Calculated properties

Task: estimate the r2SCAN+D3(BJ) result for Hf₂TaS₅Te (P3m1) ((0001) plane strained biaxially by +1.6%, remaining dimensions unchanged) (remark: doubtful).
Answer: E_strain 5.606 meV per atom

Q: What does rev-vdW-DF2 give for WMo3S4Te4 (P-6m2) (+0.75% shear strain between [11-20] and [1-100])?
A: The E_strain is 0.004 meV per atom and the shearing stress (τ) is 0.207 GPa.